Calculated properties

Au1 Ga5 La1 (P4/mmm, No. 123), neutral Au vacancy defect, 28-atom cell, chemical potentials of the pure elements by WC (remark: doubtful: it includes the strain energy of another functional's geometry) => formation energy 1.40 eV
WSi3O8 (C222) by DFT-PBEsol => mean distance from Si to its 6 nearest neighbours 1.809 Å